With DFT (r2SCAN), we obtain for Hf3ZrO8 [I-42m] a band gap's slope at 300 K (by thermal expansion) of -0.03 meV/K, a band gap's zero point shift (by thermal expansion) of -11 meV and a band gap's shift at 300 K (by thermal expansion) of -16 meV.
Calculations on Re2O5(SO4)2 [Pba2] with r²SCAN+rVV10 yield a vibrational free energy (50 K) of 92 meV/atom, a vibrational free energy (100 K) of 90 meV/atom, a vibrational free energy (200 K) of 81 meV/atom, a vibrational free energy (298 K) of 65 meV/atom, a vibrational free energy (600 K) of -14 meV/atom and a vibrational free energy (1000 K) of -169 meV/atom.